First-principles data

HSE06 hybrid DFT gives an Ag dopant on an In site in InPd9Mg2 in P4/mmm, tetragonal (1 of 4 replaced) a density of electronic states g(E) within roughly 0.4 eV on either side of the Fermi level of 0.603 states/eV per atom.
r2SCAN meta-GGA predicts that a (0 0 1)-oriented surface of inverse perovskite Ba3GeO in Pnma, orthorhombic (film 3.7 angstroms in thickness) has a valence band maximum below the vacuum level of 2.1 eV.